crystal & symmetry & functional & electric field gradient V$_{zz}$ at Mg [×10²¹ V/m²] & EFG asymmetry parameter η at the Mg site & absolute value of eQV_zz/h at the magnesium nucleus [MHz] & highest ν$_{NQR}$(Mg) [MHz] & electric field gradient V$_{zz}$ at V [×10²¹ V/m²] & EFG asymmetry parameter η at the V site \\
\hline
MgVF$_4$ & Cmmm & r²SCAN+U & 0.90 & 0.04 & 4.34 & 1.30 & -0.63 & 0.72 \\